At the DFT (r2SCAN) level, TaNb8 (space group I4/mmm) shows an ε2^inter(0.5 eV) of 15, an ε2^inter(0.75 eV) of 7.0, an ε2^inter(1 eV) of 7.7, an ε2^inter(1.25 eV) of 10, an ε2^inter(1.5 eV) of 13 and an ε2^inter(2 eV) of 16.
According to DFT (r2SCAN), Ca3GaSi3 (space group Imm2, #44) has an ε2^inter(3 eV) of 15 and an ε2^inter(5 eV) of 7.6.
According to DFT (r2SCAN), Ca2LaNi4Al2 (space group C2/m, #12) has an ε2^inter(0.5 eV) of 81, an ε2^inter(0.75 eV) of 42, an ε2^inter(1 eV) of 28, an ε2^inter(1.25 eV) of 20, an ε2^inter(1.5 eV) of 19 and an ε2^inter(2 eV) of 14.
At the DFT (r2SCAN) level, La3Cu2Zn (space group Cmmm, #65) shows an ε2^inter(3 eV) of 8.7 and an ε2^inter(5 eV) of 6.7.
At the DFT (r2SCAN) level, RhPd3Sn4 (space group Pm) shows an ε2^inter(0.5 eV) of 40, an ε2^inter(0.75 eV) of 29, an ε2^inter(1 eV) of 29, an ε2^inter(1.25 eV) of 25, an ε2^inter(1.5 eV) of 23 and an ε2^inter(2 eV) of 22.
At the DFT (r2SCAN) level, YPdP (space group P63/mmc) shows an ε2^inter(0.5 eV) of 3.3, an ε2^inter(0.75 eV) of 2.0, an ε2^inter(1 eV) of 2.2, an ε2^inter(1.25 eV) of 16, an ε2^inter(1.5 eV) of 22 and an ε2^inter(2 eV) of 16.
According to DFT (r2SCAN), Ba8Au3In2 (space group Cmmm, #65) has an ε2^inter(3 eV) of 5.0 and an ε2^inter(5 eV) of 4.4.
At the DFT (r2SCAN) level, LaY3Ni8 (space group R3m, #160) shows an ε2^inter(3 eV) of 16 and an ε2^inter(5 eV) of 7.4.
At the DFT (r2SCAN) level, Y3CSb (space group Cmmm, #65) shows an ε2^inter(0.5 eV) of 23, an ε2^inter(0.75 eV) of 21, an ε2^inter(1 eV) of 16, an ε2^inter(1.25 eV) of 12, an ε2^inter(1.5 eV) of 12 and an ε2^inter(2 eV) of 10.
At the DFT (r2SCAN) level, Y2CuAg (space group Fm-3m, #225) shows an ε2^inter(3 eV) of 6.1 and an ε2^inter(5 eV) of 6.4.
According to r2SCAN+rVV10, Y2N (space group R-3m, #166) has an ε2^inter(3 eV) of 4.9 and an ε2^inter(5 eV) of 4.9.
According to r2SCAN+rVV10, WTeSe (space group C2/m, #12) has an ε2^inter(3 eV) of 11 and an ε2^inter(5 eV) of 12.